RbSrSbCl6 (space group P312) by r2SCAN+rVV10 -> cell volume per atom 34.0 A^3/atom
Ca4MgIn (space group C2/m) by r²SCAN -> cell volume per atom 34.0 A^3/atom
La2Au3Si (space group Fmmm) by r²SCAN -> cell volume per atom 23.9 A^3/atom
Nb2AuGa (space group P4/mmm) by r²SCAN -> cell volume per atom 16.9 A^3/atom